Computed values

Task: estimate the DFT-HSE06 result for the (001) surface of RuSbS (space group P21/c) (ending in Sb over S, from the bulk band edges).
Answer: VBM depth below vacuum 5.12 eV

Q: What does DFT-r2SCAN give for BaO<sub>16</sub>V<sub>8</sub> (space group P-1)?
A: The μ<sub>0M</sub> is 0.41 T and the electron spin polarisation at ε<sub>F</sub> is 100 %.

Task: estimate the DFT-r2SCAN result for a (110)-oriented surface of changchengite (BiIrS) (top layer S, then Ir, from the bulk band edges).
Answer: CBM depth below vacuum 4.08 eV

Q: What does DFT-r2SCAN give for the Si<sub>Hf</sub>-Al<sub>Hf</sub> complex in HfO<sub>4</sub>Zr (space group Pc) (ordered arrangement of the alloy atoms) (remark: the host may rearrange around Al_Hf–Si_Hf(+1))?
A: The complex binding energy (energy cost of separating the pair) for (Al<sub>Hf</sub>-Si<sub>Hf</sub>)<sup>•</sup> from Al<sub>Hf</sub><sup>×</sup> + Si<sub>Hf</sub><sup>•</sup> is 0.63 eV.